Compound & Symmetry & Theory & Formation energy [eV per atom] \\
\hline
zirconium lead oxide ZrPbO$_{4}$ & I4$_{1}$md & MACE-MPA-0 (machine-learned potential) & -2.2 \\